Computed values

* C49-TiSi2 (001), 8.9 Å film: SCAN (remark: doubtful: it includes the strain energy of another functional's geometry) surface energy per unit area 1.73 J m-2
* ZrMoN2 (space group P3m1), lead-for-zirconium substitution, 1 in 9: optB88-vdW (remark: doubtful: it includes the strain energy of another functional's geometry) substitution energy 4.87 eV
* ZrTiTe3Se, sheet: SevenNet-0 (machine-learned potential) formation energy -0.92 eV per atom
* MoSeTe (space group Cm), sheet, 2 layers: r2SCAN+rVV10 (remark: doubtful) valence band maximum below the vacuum level 4.30 eV
* HfZrCN (100) (space group Pmn21), 9.7 Å film: GGA-PBEsol (remark: doubtful: it includes the strain energy of another functional's geometry) surface energy per unit area 2.97 J m-2
* Pb2Ge2Se3Te3 (space group Cm): r²SCAN average DOS within approximately ±0.4 eV of the Fermi level 0.458 states/eV per atom
* HfSiC2 (space group P3m1), neutral carbon vacancy defect (site 2 of 6), 36-atom cell: HSE calculated largest eigenvalue gap in the neighborhood of the Fermi level 1.006 eV, calculated E_LUMO − E_HOMO 0.000 eV
* PbSnO2 (space group Pmma), sheet, 2 layers: revTPSS calculated lowest direct bandgap 1.330 eV
* MgPbSeTe (11-20) (space group R3m), 8.5 Å film: r²SCAN valence band maximum below the vacuum level 5.26 eV
* CuAl2-type AgIn2 (101), 6.6 Å film: PW91 work function 3.83 eV
* FeSb (10-10) (space group P63/mmc), 10.3 Å film: GGA-PBE net magnetic moment μ 0.83 μB/atom
* CaSb2, (010) film, about 9 Å thick: r²SCAN work function 3.88 eV
* CsKCl2 (space group C2/m): GGA-PBE (remark: doubtful: it includes the strain energy of another functional's geometry) ΔE_mix vs. Pm-3m KCl and Pm-3m CsCl 27.78 meV per atom
* NaNbO2 (11-20) (space group P63/mmc), 7.4 Å film: GGA-PBE electron affinity χ 2.55 eV
* goethite (HFeO2) (space group Pnma): PBE+U max. atomic spin moment ms 3.833 μB; vs experiment: ordered moment 4 μB (α (goethite), for Fe)
* GeSc2Se2Te2 (100) (space group Imm2), 8.4 Å film: HSEsol calculated electronic band gap 1.00 eV
* TaN, (11-20) film, about 10 Å thick: GGA-PBE a 2.898 Å, lattice parameter b 5.110 Å, avg. NN distance rNN 2.172 Å, geometric thickness (center to center of the outermost atoms) 8.673 Å
* HgP4 (space group P21/c), (010) surface, 10.4 Å film: r²SCAN calculated lowest direct bandgap 0.678 eV
* Cs3SrPb2Cl9 (space group P-3m1): r²SCAN reciprocal of the direction-averaged inverse hole effective mass 0.606 mₑ
* Bi2RuScO6 (space group R3): GGA-PBEsol a 5.686 Å, c 13.65 Å
* LiNbO3-type LiTaO3: r2SCAN+rVV10 formation energy -2.98 eV per atom; vs experiment: formation enthalpy -1419.2 kJ/mol, or -2.9418 eV/atom (hexagonal, 298 K)
* rock-salt SrSe, sulfur-for-selenium substitution, 1 in 16: r²SCAN substitution energy -0.12 eV
* Hf2TiC3 (001) (space group Immm), 4.8 Å film: GGA-PBE work function 3.45 eV
* Th2S3-type Ti2O3 (001), 4.1 Å film: AM05 calculated electronic band gap 0.00 eV; vs experiment: bulk Ti2O3 (corundum): band gap 0.1 eV (approximate, low-temperature semiconducting phase)
* K2Na2H4SeS3 (space group Cm): r²SCAN me* 0.37 mₑ
* zinc-blende GaAs (space group F-43m), iron-for-gallium substitution, 1 in 16: r²SCAN calculated largest eigenvalue gap in the neighborhood of the Fermi level 0.377 eV, calculated E_LUMO − E_HOMO 0.377 eV; vs experiment: undoped GaAs (sphalerite, F-43m): band gap 1.42 eV (298 K)
* CuSbS2 (100) (space group Pmn21), 3.9 Å film: GGA-PBE (remark: doubtful) work function 4.35 eV; vs experiment: CuSbS2 (phase not stated): work function 4.73 eV (surface cleaned in vacuo, thermally treated, XPS)
* B2NP (space group R3m): PET-OMat-S (machine-learned potential) polycrystalline shear modulus in the Voigt-Reuss-Hill approximation 186.4 GPa, Young's modulus E in the Hill approximation 434.3 GPa, C11 431.1 GPa, C12 83.29 GPa, C13 87.01 GPa, C33 587.5 GPa
* rammelsbergite (NiAs2), (100) surface plane, 9.3 Å film: GGA-PBEsol work function 4.78 eV
* Ru2Al3 (space group I4/mmm): r²SCAN average DOS within approximately ±0.4 eV of the Fermi level 0.275 states/eV per atom
* B2 NiGa: revPBE average DOS within approximately ±0.4 eV of the Fermi level 0.471 states/eV per atom
* orthorhombic ZrRuP: SevenNet-0 (machine-learned potential) formation energy -1.12 eV per atom